| Formula | Symmetry | Theory | Remark | Mixing energy relative to BaMgAuSi₂ and BaMgAuGe₂ in the I-4m2 structure [meV atom⁻¹] |
|---|---|---|---|---|
| BaMgAuSiGe | C2221 | LDA | doubtful: it includes the strain energy of another functional's geometry | -1.176 |